{"formula": "Y2Sn3Sb", "sg": "I41/amd", "xc": "r2SCAN meta-GGA", "mean Bader charge (Y) [e]": 1.59, "mean Bader charge (Sn) [e]": -0.77, "mean Bader charge (Sb) [e]": -0.86}
{"formula": "Cs4Rb2SbAs", "sg": "P-6m2", "xc": "r²SCAN+rVV10", "mean Bader charge (Cs) [e]": 0.62, "mean Bader charge (Rb) [e]": 0.67, "mean Bader charge (Sb) [e]": -1.91, "mean Bader charge (As) [e]": -1.92}
{"formula": "V4Al2CN", "sg": "P-3m1", "xc": "r2SCAN meta-GGA", "mean Bader charge (V) [e]": 0.99, "mean Bader charge (Al) [e]": -0.25, "mean Bader charge (C) [e]": -1.75, "mean Bader charge (N) [e]": -1.71}
{"formula": "Mg4PdAg2In", "sg": "R-3m", "xc": "r2SCAN meta-GGA", "mean Bader charge (Mg) [e]": 1.55, "mean Bader charge (Pd) [e]": -2.06, "mean Bader charge (Ag) [e]": -1.40, "mean Bader charge (In) [e]": -1.35}
{"formula": "C17H13CoN2Se2", "sg": "P-1", "xc": "r²SCAN+rVV10", "mean Bader charge (N) [e]": -1.27, "mean Bader charge (H) [e]": 0.08, "mean Bader charge (Co) [e]": 0.65, "mean Bader charge (C) [e]": 0.05, "mean Bader charge (Se) [e]": -0.03}
{"formula": "FrCo3O6", "sg": "C2/m", "xc": "r²SCAN+U", "mean Bader charge (Fr) [e]": 0.93, "mean Bader charge (Co) [e]": 1.62, "mean Bader charge (O) [e]": -0.96}
{"formula": "MgHf2TiN4", "sg": "Imma", "xc": "r2SCAN meta-GGA", "mean Bader charge (Mg) [e]": 1.73, "mean Bader charge (Hf) [e]": 2.19, "mean Bader charge (Ti) [e]": 1.83, "mean Bader charge (N) [e]": -1.98}
{"formula": "Mg2Pt4Si3", "sg": "Cmce", "xc": "r2SCAN meta-GGA", "mean Bader charge (Mg) [e]": 1.66, "mean Bader charge (Pt) [e]": -1.69, "mean Bader charge (Si) [e]": 1.15}
{"formula": "Rb2OsBr4Cl2", "sg": "C2/m", "xc": "r²SCAN+rVV10", "mean Bader charge (Rb) [e]": 0.86, "mean Bader charge (Os) [e]": 1.29, "mean Bader charge (Br) [e]": -0.50, "mean Bader charge (Cl) [e]": -0.51}
{"formula": "MgZr(PO4)2·4H2O", "sg": "P-1", "xc": "r2SCAN meta-GGA", "mean Bader charge (Mg) [e]": 1.78, "mean Bader charge (Zr) [e]": 2.82, "mean Bader charge (H) [e]": 0.63, "mean Bader charge (P) [e]": 3.90, "mean Bader charge (O) [e]": -1.46}
{"formula": "Sc2IrPd", "sg": "P4/mmm", "xc": "r2SCAN meta-GGA", "mean Bader charge (Sc) [e]": 1.62, "mean Bader charge (Ir) [e]": -1.90, "mean Bader charge (Pd) [e]": -1.34}
{"formula": "Ca5Ga2Sb6", "sg": "Pbam", "xc": "r²SCAN+rVV10", "mean Bader charge (Ca) [e]": 1.41, "mean Bader charge (Ga) [e]": 0.21, "mean Bader charge (Sb) [e]": -1.24}
{"formula": "Cs2CuF8", "sg": "C2/m", "xc": "r2SCAN meta-GGA", "mean Bader charge (Cs) [e]": 0.95, "mean Bader charge (Cu) [e]": 1.82, "mean Bader charge (F) [e]": -0.46}
{"formula": "TiNiB", "sg": "Cmcm", "xc": "r2SCAN meta-GGA", "mean Bader charge (Ti) [e]": 1.52, "mean Bader charge (Ni) [e]": -0.55, "mean Bader charge (B) [e]": -0.97}
{"formula": "Rb2Hg2Te2Se", "sg": "C2/m", "xc": "r²SCAN+rVV10", "mean Bader charge (Rb) [e]": 0.80, "mean Bader charge (Hg) [e]": 0.22, "mean Bader charge (Te) [e]": -0.56, "mean Bader charge (Se) [e]": -0.93}
{"formula": "Sr2Ca3Zn4", "sg": "P21/c", "xc": "r2SCAN meta-GGA", "mean Bader charge (Sr) [e]": 1.27, "mean Bader charge (Ca) [e]": 1.26, "mean Bader charge (Zn) [e]": -1.58}
{"formula": "Ca2Rh4InSn3", "sg": "P-4m2", "xc": "r2SCAN meta-GGA", "mean Bader charge (Ca) [e]": 1.46, "mean Bader charge (Rh) [e]": -0.99, "mean Bader charge (In) [e]": 0.37, "mean Bader charge (Sn) [e]": 0.23}
{"formula": "Li8TaNb7O24", "sg": "R3", "xc": "r2SCAN meta-GGA", "mean Bader charge (Li) [e]": 0.91, "mean Bader charge (Ta) [e]": 3.02, "mean Bader charge (Nb) [e]": 2.88, "mean Bader charge (O) [e]": -1.27}
{"formula": "Y10PdCd3", "sg": "P63/mmc", "xc": "r2SCAN meta-GGA", "mean Bader charge (Y) [e]": 1.00, "mean Bader charge (Pd) [e]": -2.95, "mean Bader charge (Cd) [e]": -2.10}
{"formula": "Ni2GaAl2", "sg": "P-3m1", "xc": "r2SCAN meta-GGA", "mean Bader charge (Ni) [e]": -1.84, "mean Bader charge (Ga) [e]": 0.17, "mean Bader charge (Al) [e]": 1.75}
{"formula": "Sc6PSe5", "sg": "C2/m", "xc": "r2SCAN meta-GGA", "mean Bader charge (Sc) [e]": 1.60, "mean Bader charge (P) [e]": -2.23, "mean Bader charge (Se) [e]": -1.47}
{"formula": "K2Na3Pb", "sg": "R-3m", "xc": "r2SCAN meta-GGA", "mean Bader charge (K) [e]": 0.65, "mean Bader charge (Na) [e]": 0.46, "mean Bader charge (Pb) [e]": -2.70}
{"formula": "C10H5ClO3", "sg": "P-1", "xc": "r²SCAN+rVV10", "mean Bader charge (C) [e]": 0.31, "mean Bader charge (H) [e]": 0.12, "mean Bader charge (O) [e]": -1.19, "mean Bader charge (Cl) [e]": -0.19}
{"formula": "CuAuZn2", "sg": "I4/mmm", "xc": "r2SCAN meta-GGA", "mean Bader charge (Cu) [e]": 0.07, "mean Bader charge (Au) [e]": -0.86, "mean Bader charge (Zn) [e]": 0.40}
{"formula": "In2AlCrO6", "sg": "R3", "xc": "r²SCAN+U", "mean Bader charge (In) [e]": 1.96, "mean Bader charge (Al) [e]": 2.59, "mean Bader charge (Cr) [e]": 1.88, "mean Bader charge (O) [e]": -1.40}
{"formula": "Zr5Ge4", "sg": "P41212", "xc": "r2SCAN meta-GGA", "mean Bader charge (Zr) [e]": 1.30, "mean Bader charge (Ge) [e]": -1.62}
{"formula": "Ta3Fe8Ga", "sg": "P3m1", "xc": "r2SCAN meta-GGA", "mean Bader charge (Ta) [e]": 0.93, "mean Bader charge (Fe) [e]": -0.35, "mean Bader charge (Ga) [e]": -0.01}
{"formula": "Ti2Se9", "sg": "P-1", "xc": "r²SCAN+rVV10", "mean Bader charge (Ti) [e]": 1.64, "mean Bader charge (Se) [e]": -0.36}
{"formula": "Na4Ag3Br8", "sg": "C2/m", "xc": "r²SCAN+rVV10", "mean Bader charge (Na) [e]": 0.86, "mean Bader charge (Ag) [e]": 0.59, "mean Bader charge (Br) [e]": -0.65}
{"formula": "monoclinic K2TeCl6", "xc": "r²SCAN+rVV10", "mean Bader charge (K) [e]": 0.88, "mean Bader charge (Te) [e]": 1.82, "mean Bader charge (Cl) [e]": -0.60}
{"formula": "KSrMoF6", "sg": "P-31c", "xc": "r²SCAN+U", "mean Bader charge (K) [e]": 0.91, "mean Bader charge (Sr) [e]": 1.74, "mean Bader charge (Mo) [e]": 2.15, "mean Bader charge (F) [e]": -0.80}
{"formula": "LiPaSb2S6", "sg": "R3", "xc": "r²SCAN+rVV10", "mean Bader charge (Li) [e]": 0.91, "mean Bader charge (Pa) [e]": 2.33, "mean Bader charge (Sb) [e]": 1.32, "mean Bader charge (S) [e]": -0.98}